r2SCAN + spin-orbit coupling gives p-type conduction in TaMg2N3 (C2/c) a S (300 K, doping 1e+18 cm⁻³) of 449 μV K⁻¹, a S (300 K, doping 1e+19 cm⁻³) of 255 μV K⁻¹, a S (300 K, doping 1e+20 cm⁻³) of 95 μV K⁻¹ and a S (300 K, doping 1e+21 cm⁻³) of 29 μV K⁻¹.
DFT (r2SCAN) gives Ba2TiSnO6 (Fm-3m) (at 600 K) a third- to second-order force ratio F_3/F_2 in percent at classical thermal displacements of 20, a four-phonon scattering as a percentage of all scattering of heat-carrying phonons of 11 and a percentage contribution of tunneling to thermal conductivity of 15.
r2SCAN+U and HSE06 predicts that NH4NaMnP2O7·3H2O (Cc) (remark: signs depend on the cell's orientation) has a piezoelectric charge coefficient d11 of -1.5 pC/N, a piezoelectric charge coefficient d12 of 1.3 pC/N, a piezoelectric charge coefficient d13 of 0.5 pC/N, a piezoelectric charge coefficient d15 of 0.9 pC/N, a piezoelectric charge coefficient d24 of -1.8 pC/N and a piezoelectric charge coefficient d26 of -3.0 pC/N.
HSE06 + spin-orbit coupling gives holes in Sn(BF4)2 (C2/m) a S (900 K, doping 1e+18 cm⁻³) of 788 μV K⁻¹, a S (900 K, doping 1e+19 cm⁻³) of 589 μV K⁻¹, a S (900 K, doping 1e+20 cm⁻³) of 391 μV K⁻¹ and a S (900 K, doping 1e+21 cm⁻³) of 194 μV K⁻¹.
HSE06 + spin-orbit coupling gives holes in Sn2OF2 (C2/m) a S (900 K, doping 1e+18 cm⁻³) of 734 μV K⁻¹, a S (900 K, doping 1e+19 cm⁻³) of 535 μV K⁻¹, a S (900 K, doping 1e+20 cm⁻³) of 338 μV K⁻¹ and a S (900 K, doping 1e+21 cm⁻³) of 148 μV K⁻¹.
DFT (r2SCAN) gives Zr(AsO4)F (C2/m) a cell volume per atom of 13.0 Å3/atom.
PBEsol on HSE06 bands + spin-orbit coupling predicts that holes in InAl3N4 (Cm) (remark: The mobility isn't shown to be converged with the carriers' mesh of wavevectors; The conductivity mass isn't shown to be converged with the carriers' mesh of wavevectors) has a conductivity effective mass m*_c at room temperature of 1.8 m_0, a total density-of-states effective mass at room temperature of 3.4 m_0, an effective density of states (300 K) of 16 ×10¹⁹ per cm³, a S (model, 1e18 cm⁻³, 300 K) of 640 μV K⁻¹, a high-frequency relative permittivity of 4.60 and a low-frequency dielectric constant ε(0) of 8.9.
r2SCAN + spin-orbit coupling predicts that p-type conduction in K2PtCl4 (potassium tetrachloroplatinate) (P4/mmm) has a S (300 K, doping 1e+18 cm⁻³) of 738 μV K⁻¹, a S (300 K, doping 1e+19 cm⁻³) of 539 μV K⁻¹, a S (300 K, doping 1e+20 cm⁻³) of 340 μV K⁻¹ and a S (300 K, doping 1e+21 cm⁻³) of 139 μV K⁻¹.